First-principles data

At the r2SCAN+rVV10 level, initially bare W(110), after adsorbing 28.3 O per nm² (0.85 nm² cell) (remark: a rebuilt layer, which a real surface needn't reach; from a provisional projection) shows a mean O-W ICOHP (added O bonded to 2 W) of -6.61 eV and a mean O-W bond order ICOBI (added O bonded to 2 W) of 0.84.